First-principles data

Interstitial gallium in c-trizirconium tetranitride in I$\bar{4}$3d was studied in r2SCAN, where its relaxation volume of one Ga interstitial equals 36.2 Å³ and its change in total magnetic moment of the cell on adding one Ga atom equals 0.00 μ_B.